DFT results

Within DFT-PBE, CoNiIn (P3m1) is found to have a magnetization M of 0.39 μ_B/atom.

Within DFT (LDA), cubic double perovskite Sr$_{2}$NiMoO$_{6}$ (+2% biaxial strain in the (001) plane) is found to have a magnetization M of 0.20 μ_B/atom.